First-principles data

Compound	Symmetry	Method	Computed difference between the direct and fundamental G0W0 band gaps without excitonic effects [eV]
rhodium vanadate	Pnc2, no. 30	G0W0 from r2SCAN	0.35